HSE06-D3(BJ)//r2SCAN+rVV10 predicts that the reaction O-H* + O-Zr(C5H5)(NMe2)2* → (O)2Zr(C5H5)(NMe2)* + HNMe2 (later ligand exchange; following O-H* + ZrCp(NMe2)3 → O-Zr(C5H5)(NMe2)2* + HNMe2; the grafted Zr is bonded to one O and one OH of the surface) on hydroxylated hexagonal La2O3(0001), with 10.0 OH per nm² (1.20 nm² cell) (remark: not checked against measurements) has an E_rxn to the isolated products, best site sampled of -0.07 eV.

transition-state theory on r2SCAN+rVV10 with PBEsol's prefactor gives a single Pd adatom at an A step (with a square microfacet) of Ti(0001) (remark: this method missed its lab check on barriers; the prefactor is assumed, and may be tenfold off) an exchange rate per path for step descent at 25 °C of 3.2e+06 s⁻¹, an exchange rate per path for step descent at 100 °C of 4.7e+07 s⁻¹, an exchange rate per path for step descent at 250 °C of 1e+09 s⁻¹ and an exchange rate per path for step descent at 400 °C of 5.7e+09 s⁻¹.

r2SCAN meta-GGA gives a Zn atom (bonded to 3 O; to 4 O without the defect; 2.41 Å from the defect) at an O vacancy holding one H (charge +1; as H on metal; the missing O was bonded to 2 Ga and 2 Zn; nearest metals Ga at 1.8 Å, Ga at 2.1 Å, Zn at 2.4 Å, Zn at 2.4 Å and Zn at 3.5 Å) in amorphous Ga-Zn oxide (Ga:Zn = 1:1) (remark: not checked against measurements; a learned potential made the glass; without the cell's charged background, about 0.2 eV higher per unit of positive charge; with the core hole its sign may differ) an initial-state contribution to the Zn 1s binding energy shift from the average over Zn atoms in the defect-free film of 0.98 eV and a Zn 1s BE shift (initial state only, same atom, defective minus pristine) of 0.74 eV.

LAK on r2SCAN geometries gives an O atom (bonded to 1 In and 3 Zn; 2.11 Å from the defect) at an O vacancy (charge +2; the missing O was bonded to 4 Zn; nearest metals Zn at 2.0 Å, Zn at 2.1 Å, Zn at 2.3 Å, Zn at 2.5 Å and Zn at 3.5 Å) in amorphous In-Zn oxide (In:Zn = 1:2) (remark: such values missed their lab check; a learned potential made the glass; includes a lasting rearrangement of the glass) a ¹⁷O C_Q of 2.48 MHz.

r2SCAN meta-GGA predicts that an O atom (bonded to 1 In, 1 Ga and 2 Zn; 3.01 Å from the defect) at an O vacancy with one H 4.0 Å away (charge -1; as H on metal; the missing O was bonded to 2 In and 2 Zn; the metals nearest to the vacant site are In at 1.3 Å, In at 1.7 Å, In at 2.8 Å, Zn at 3.8 Å and Ga at 3.8 Å) in amorphous oxide with a metal composition of In:Ga:Zn = 3:1:2 (remark: not checked against measurements; a learned potential made the glass; metals trap two of the electrons, and in HSE06 such forms are almost never as stable as charge +1; without the cell's charged background, about 0.2 eV higher per unit of positive charge; with the core hole its sign may differ) has an initial-state contribution to the O 1s binding energy shift from the average over O atoms in the defect-free film of 0.93 eV and an O 1s BE shift (initial state only, same atom, defective minus pristine) of 0.42 eV.

RPBE gives an isolated Al adatom at the B-type step (triangular microfacet) on Pt(111) an energy at the lower step edge relative to the terrace of -0.703 eV.

ωB97M-V//r2SCAN+rVV10 predicts that the reaction N-H* + HfI4 → N-HfI3* + HI (first ligand exchange) on β-Si₃N₄ (0001) surface with NH₂ and NH densities of 6.0 and 6.0 nm⁻², respectively (cell cross-section 1.50 nm² parallel to the surface) (remark: r2SCAN+rVV10 missed its lab check on barriers; a lower path may exist; the path ends above the lowest product, and the step's own rise may be far lower) has an effective energy barrier including the desorption step (largest climb from any state to any later state) of 0.85 eV.

HSE06 on r2SCAN geometries predicts that an O atom (bonded to 4 In; 3.00 Å from the defect) at interstitial H (charge -1; as H on metal; nearest metals Ga at 1.5 Å, In at 2.5 Å, Ga at 2.6 Å, Ga at 3.1 Å and In at 3.4 Å) in amorphous In-Ga-O with In:Ga = 2:1 (remark: such values missed their lab check; a learned potential made the glass; usually not the lowest form at this charge; includes a lasting rearrangement of the glass) has a ¹⁷O C_Q of 3.33 MHz.